Formula & Symmetry & System & Theory & Remark & Result \\
\hline
RhZn$_4$Zr$_5$ & P4/mmm & - & HSE06 hybrid DFT & - & density of states within about 0.2 eV of the Fermi level 0.377 states/eV per atom \\
CTe$_2$Y$_4$ & C2/m & (110)-oriented surface, 10.9 Å thick & GGA-PBEsol & - & density of states within about 0.2 eV of the Fermi level 0.684 states/eV per atom \\
CHf$_3$Si & Cmcm & - & GGA-PBEsol & - & density of states within about 0.2 eV of the Fermi level 0.520 states/eV per atom \\
Al$_6$MoNb & C2/m & (010)-oriented surface, 5.8 Å thick & GGA-PBEsol & - & density of states within about 0.2 eV of the Fermi level 0.365 states/eV per atom; largest spin moment on one atom 0.000 μB \\
InGa3AsSb3 & Cm & (010) surface, 11.0 Å film & HSE06 hybrid DFT & - & density of states within about 0.2 eV of the Fermi level 0.356 states/eV per atom \\
SnAs & P63/mmc & (10-10) surface, 6.9 Å film & HISS & doubtful & density of states within about 0.2 eV of the Fermi level 0.326 states/eV per atom \\
MgNi$_2$Zr & - & (010) thin film, thickness t ≈ 10 Å (ordered-cell indices), In substitution at the outermost Mg sites & HSE06 hybrid DFT & - & density of states within about 0.2 eV of the Fermi level 0.530 states/eV per atom \\
MgPtCuIn & F-43m & - & HSEsol & - & density of states within about 0.2 eV of the Fermi level 0.246 states/eV per atom; mean Fermi velocity 13.48 10⁵ m/s \\
Co$_2$InNb$_2$ & P4/mbm & - & r2SCAN meta-GGA & - & density of states within about 0.2 eV of the Fermi level 0.704 states/eV per atom \\
Mn$_3$Pt & Pm$\bar{3}$m & (311)-oriented surface, 6.5 Å thick & BEEF-vdW & doubtful & density of states within about 0.2 eV of the Fermi level 1.089 states/eV per atom; spin polarisation near the Fermi level -6.09 %; largest spin moment on one atom 3.759 μB \\
Au$_2$CaSr$_2$ & P4/mbm & (101)-oriented surface, 11.8 Å thick & MS-PBEl & - & density of states within about 0.2 eV of the Fermi level 0.652 states/eV per atom \\
LaPdSb$_2$ & P4/nmm & (100)-oriented surface, 4.5 Å thick & HSE06 hybrid DFT & - & density of states within about 0.2 eV of the Fermi level 0.386 states/eV per atom \\